First-principles data

- α-cristobalite SiO2(101) with 4.9 single silanols per nm², surface O atom (bonded to Si, and to Hf of the adsorbate; 0.3 Å below the adsorbate-free surface's top heavy atom) beside the adsorbed product of the step O-HfI3* + NH3 → O-HfI2(NH2)* + HI (earlier: HfI4 binds at O-H and loses I as HI), coverage 0.61 per nm²: HSE06 ΔSCF on r²SCAN+rVV10 geometries (remark: its lab check passed, but had no case like this; the product may have lower forms) O 1s core-electron binding energy (CEBE) from the adsorbate-free substrate's vacuum level on a scale anchored to one measured line 537.07 eV, O 1s core-level shift with respect to the substrate line -0.88 eV